Computed values

| crystal | space group | case | method | remark | result |
|---|---|---|---|---|---|
| Al3Mo2Cu | P4/mmm | +2% biaxial strain in the (001) plane | PET-OMAD-S (machine-learned potential) | - | mean atomic volume 15 Å^3/atom |
| CaV$_2$O$_5$ | Pmmn | - | SevenNet-l3i5 (machine-learned potential) | not the ground state | mean atomic volume 13 Å^3/atom |
| CaFe$_7$O$_{12}$ | Im-3 | - | WC | not the ground state | net magnetic moment μ 0.7 μB per atom |
| Rb$_2$Pt$_3$S$_4$ | Fmmm | biaxial ε$_∥$ = -3%, (001) plane | PBEsol | without LO-TO splitting | highest-frequency Γ mode without LO–TO splitting 390 cm⁻¹ |
| Pb$_4$HfZr$_3$S$_{12}$ | Pm | - | MACE-MPA-0 (machine-learned potential) | - | mean atomic volume 25 Å^3/atom |
| LuCuCdAs$_2$ | P3m1 | - | PET-MAD-S 1.6 (machine-learned potential) | - | wavenumber of the lowest-lying optical phonon at the Brillouin zone centre (negative if imaginary) 61.14 cm⁻¹ |
| Sn3Ge2Si3 | P3m1 | at 3 GPa | r²SCAN | - | unit cell dimension a 4.080 angstrom; c lattice constant 13.77 angstrom; density 4.899 g/cm³; average nearest-neighbor distance 2.475 angstrom; distance from tin to the closest atom in its first coordination shell 2.529 angstrom; maximum distance from Sn to its first-shell neighbors 2.696 angstrom |
| Ta$_2$MnRu$_3$ | P4/mmm | - | mBEEF | doubtful: it includes the strain energy of another functional's geometry | ΔE$_f$ -0.4 eV atom⁻¹ |